SiO$_{2}$ (amorphous, surface OH: 4.1 nm⁻²), band of the C-C stretch of CH3 bonded to C (mixed with the N-C stretch of CH3 bonded to N; N-C stretch of CH2 bonded to C and N; the higher in wavenumber of 2 such; one mode per cell) at the reacting site after the step O-H* + (O)2Hf(NEtMe)2* → (O)3Hf(NEtMe)* + HNEtMe (earlier: Hf(NEtMe)4 binds at O-H and loses NEtMe as HNEtMe, then the grafted group loses NEtMe as HNEtMe to another O-H), 1.5 nm² cell | r2SCAN+rVV10 (remark: one small patch, and a learned potential made the glass; the product may have lower forms) | mean length of the stretching bonds 1.522 Å | Cartesian force constant between the bond's two atoms (along the bond) 18.0 eV/Å² | share of the named motion in the band 22 %